{"formula": "NH₃* → NH₂* + H* on Cp-precovered Ru(0001) (1.9 Cp/nm²)", "case": "in-plane cell area 1.59 nm²", "xc": "harmonic transition-state theory on optB88-vdW//rev-vdW-DF2", "remark": "the same calculation in rev-vdW-DF2 missed its lab check on clean surfaces' barriers", "lg(k_fwd/s⁻¹) at 200 °C": 3.5, "lg(k_fwd/s⁻¹) at 300 °C": 5.2, "lg(k_fwd/s⁻¹) at 400 °C": 6.4, "log₁₀(k_−1/s⁻¹), reverse step, per site with θ = 1 for each reacting adsorbate, T = 300 °C": 1.6}
{"formula": "4H-SiC", "case": "Be_C, at the k site of C, total magnetic moment 1 μ_B for q = +3 and 0 μ_B for q = +2", "xc": "r2SCAN meta-GGA", "remark": "it has rearranged away from the named sites", "generalized coordinate change ΔQ, charge states +3/+2 [amu^½ Å]": 1.88, "largest shift in atomic position between the relaxed +3 and +2 charge states [Å]": 0.24}
{"formula": "a 5-layer stack of H-MoTe2 in AbA CaC AbA CaC AbA stacking", "case": "sites lettered from the bottom, anions in capitals", "xc": "r2SCAN+rVV10", "remark": "not checked against measurements", "difference in mean electrostatic potential at the atomic sites (layer 5 minus layer 4, counted from the bottom) [mV]": -54.9, "interlayer charge transfer (electrons moving from layer 4 up to layer 5) [×10¹² cm⁻²]": 1.64}
{"formula": "LuRh", "sg": "Pm-3m", "case": "r2SCAN structure", "xc": "r2SCAN+SOC", "⟨v_F⟩ [×10⁵ m/s]": 7.02}
{"formula": "interstitial F at the (103)[010] symmetric tilt grain boundary in C11b MoSi₂", "case": "one segregated atom for every 0.99 nm² of boundary", "xc": "r2SCAN meta-GGA", "remark": "not checked against measurements", "Rice-Wang embrittlement energy per solute atom, signed negative for embrittlers and positive for cohesion enhancers, solute not redistributed after cleavage [eV]": -4.58, "change in the Griffith work of interfacial separation due to the solute (solute left at the site where cleavage finds it) [J/m^2]": -0.74, "ΔE_FS, interstitial solute from bulk MoSi₂ to the cleaved surface, solute not relocated after cleavage (negative if bound) [eV]": -6.20}
{"formula": "reactant complex of the gas-phase abstraction Ir(acac)(cod) + OH → Ir(CH3C(O)CHC(CH2)O)(cod) + H2O", "case": "doublet; acac: acetylacetonate, cod: 1,5-cyclooctadiene", "xc": "ωB97X-D3(BJ)", "entropy relative to the separated reactants at 298 K and 1 bar [J/(mol K)]": -138.2, "d(Ir–O) of the additional bond between the reactants [Å]": 1.97, "order of the additional iridium-oxygen bond between the two reacting species from Mayer analysis": 0.93, "Hirshfeld fragment charge (first reactant) [e]": 0.27, "net spin population on the first reactant fragment": 0.91}
{"formula": "Si₀.₅Ge₀.₅(100)-(2×1) with its dimer atoms each bearing one F", "case": "etch step F(g) → F (on the site's own Si), with the surface's Si-Si parted (the first reaction of F• near the Si-Ge back bond of (*Ge)(*Si)SiF2; once the site has reacted with 1 F2), Si centre initially coordinated by F at 1.59 and 1.59 Å, Si at 2.34 Å and Ge at 2.38 Å, 1.22 nm² supercell", "xc": "r2SCAN+rVV10", "remark": "one random arrangement of the alloy", "length of the Si–F bond formed in the reaction, in the product geometry [Å]": 1.58}
{"formula": "CH₃CN adsorbed on the Cu (111) facet", "xc": "detailed balance with unit sticking on rev-vdW-DF2", "remark": "this method missed its lab check on binding energies", "log10 k_des (s⁻¹) at 200 °C": 10.6, "log10 k_des (s⁻¹) at 300 °C": 11.3, "log10 k_des (s⁻¹) at 400 °C": 11.7}